{"formula": "InAl4As4Sb", "sg": "I-4m2", "xc": "DSH", "calculated direct band gap [eV]": 1.735, "median photon energy hν for optical transitions [eV]": 4.873}
{"formula": "PbMg3SrN4", "sg": "Cm", "case": "under uniaxial strain of +3% in the [001] direction", "xc": "CAM-B3LYP", "calculated direct band gap [eV]": 4.402}